Q: What does RPBE give for rhombohedral GeLuScTiO₆ (space group R3) (remark: doubtful: it includes the strain energy of another functional's geometry)?
A: The energy of mixing from GeSc2TiO6 and GeLu2TiO6 in the R3 structure is -10.18 meV/atom.